We ran r²SCAN+rVV10 on Rb3SmSc2Te6 [C2/m] and found that its cell volume per atom is 35.1 A^3/atom. When Nd2ONBr [P3m1] is calculated with r²SCAN, the electron effective mass m$_{n}$* (density of states) is 0.81 mₑ, the N$_{C}$ (300 K) is 1.8e+19 per cm³, the energy offset of the second conduction band from the first is 1.62 eV, the hole effective mass is 3.6 mₑ, the hole DOS mass m$_{dh}$ is 13 mₑ and the valence band effective density of states N$_{v}$ at 300 K is 1.1e+21 per cm³. When Sr2BiInSe5 [Cmc21] is calculated with r²SCAN+rVV10, the K$_{0}$ is 44 GPa. We ran r²SCAN on Zr3RhAu2Al3 [P-62m] and found that its imaginary part of the interband dielectric function at 0.5 eV is 40, its imaginary part of the interband dielectric function at 0.75 eV is 31, its imaginary part of the interband dielectric function at 1 eV is 32, its imaginary part of the interband dielectric function at 1.25 eV is 31, its imaginary part of the interband dielectric function at 1.5 eV is 27 and its imaginary part of the interband dielectric function at 2 eV is 19. When CrYTlCl$_{6}$ [C2] is calculated with r²SCAN+U+rVV10, the d$_{NN}$(Cr–Cl) is 2.41 angstrom, the d$_{NN}$(Y–Cl) is 2.59 angstrom and the d$_{NN}$(Tl–Cl) is 3.11 angstrom. We ran r²SCAN on HfTi3As4 [P3m1] and found that its reflectivity at 450 nm is 42 %, its reflectivity at 550 nm is 45 %, its reflectivity at 633 nm is 48 % and its reflectivity at 650 nm is 48 %. When MnHF$_{5}$ [C2/c] is calculated with r²SCAN+U+rVV10, the valence band effective density of states N$_{v}$ at 300 K is 2.7e+20 per cm³, the separation of the two highest valence bands in the VBM spin channel is 0.03 eV and the energy spacing ΔE between the α- and β-spin valence-band tops is 0.56 eV. When Ca2Zr2BiSb [P4mm] is calculated with r²SCAN+rVV10, the 400–700 nm absorption cross section per volume of a sphere in water in the small-particle limit is 12 μm²/μm³ and the 700–1350 nm absorption cross section per volume of a sphere in water in the small-particle limit is 4.8 μm²/μm³. We ran r²SCAN on Hg$_{4}$SiS$_{6}$ [Cc] and found that its 5d orbital population per Hg atom (occupied states) is 10, its VBM-referenced center of mass of the occupied Hg 5d partial DOS is -6.10 eV, its 3p orbital population per Si atom (occupied states) is 2.2, its 3p orbital population per S atom (occupied states) is 4.9 and its VBM-referenced center of mass of the occupied S 3p partial DOS is -2.35 eV. When Sr2PtIrO6 [C2/m] is calculated with r²SCAN, the average Bader charge of Sr is 1.62 e, the average Bader charge of Pt is 0.95 e, the average Bader charge of Ir is 2.17 e and the average Bader charge of O is -1.06 e. When Sn$_{3}$ZnPt$_{4}$Y$_{2}$ [P$\bar{4}$m2] is calculated with r²SCAN, the average Bader volume of Y is 16.8 Å³, the average Bader volume of Pt is 25.3 Å³, the average Bader volume of Zn is 14.1 Å³ and the average Bader volume of Sn is 19.6 Å³. We ran r²SCAN on ZnSr$_{2}$Ge$_{2}$Si [P6$_{3}$/mmc] and found that its color coordinate L* is 76, its a* coordinate in CIELAB color space is 1, its yellowness (b*) is 4 and its chroma (C*$_{ab}$) is 4. When Zn$_{5}$PdCa$_{6}$ [Cmmm] is calculated with r²SCAN, the cell volume per atom is 23.8 A^3/atom. When Y$_{6}$TeO$_{12}$ [R$\bar{3}$] is calculated with r²SCAN, the G-modulus is 75.8 GPa, the E is 195 GPa, the Poisson's ratio is 0.29, the density is 5.49 g/cm³, the bulk modulus (K) is 154 GPa and the universal anisotropy factor A$_{U}$ is 0.09. We ran r²SCAN+rVV10 on La2SeCl2 [R-3m] and found that its average Bader volume of La is 23.6 Å³, its average Bader volume of Se is 31.5 Å³ and its average Bader volume of Cl is 33.2 Å³. We ran HSE on Nb$_{2}$Ti$_{2}$EuNa$_{3}$O$_{12}$ [P1] and found that its computed min. direct gap is 3.04 eV. We ran r²SCAN on Ti4Ni3Zn [R-3m] and found that its 3d orbital population per Ti atom (occupied states) is 3.0, its normalized first moment of the occupied Ti 3d projected density of states about E$_{F}$ is -1.97 eV, its 3d orbital population per Ni atom (occupied states) is 8.8, its normalized first moment of the occupied Ni 3d projected density of states about E$_{F}$ is -2.47 eV, its 3d orbital population per Zn atom (occupied states) is 9.9 and its normalized first moment of the occupied Zn 3d projected density of states about E$_{F}$ is -7.39 eV. When FrBe$_{2}$BO$_{3}$F$_{2}$ [R32] is calculated with r²SCAN, the d$_{NN}$(B–O) is 1.37 angstrom, the d$_{NN}$(Be–F) is 1.53 angstrom and the d$_{NN}$(Fr–F) is 3.03 angstrom. We ran r²SCAN+U on MoScO$_{4}$ [Pbcn] and found that its magnetic moment per atom is 0.00 μB per atom. We ran r²SCAN on Nb$_{4}$TiZr [P2/m] and found that its bare intraband plasma frequency ħω_p is 5.40 eV, its lowest of the three principal unscreened plasma energies is 4.60 eV, its lowest plasmon energy ħω_pl is 12.66 eV, its −Re(ε)/Im(ε) at a wavelength of 633 nm is 0.51, its solar absorptance at zero transmittance is 32 % and its fraction of daylight transmitted by a 10-nm-thick film is 22 %. When InZnPtBa [R3m] is calculated with r²SCAN, the K$_{0}$ is 56 GPa. When PtCs$_{2}$BrCl$_{5}$ [I4mm] is calculated with r²SCAN+rVV10, the electron mass m* in the basal (ab) plane is 0.93 mₑ and the electron m* (∥ c) is 0.62 mₑ. When Mg6CoO8 [Fm-3m] is calculated with r²SCAN+U, the average on-site plus induced spin moment μ$_{s}$ per Co is 1 Bohr magnetons. When AcIn$_{2}$KBr$_{6}$ [R3] is calculated with r²SCAN+rVV10 shifted to the HSE06 gap, the ordinary index n$_{o}$ at 589 nm (E ⊥ c) is 2.02 and the refractive index n$_{c}$ at 589 nm is 1.99.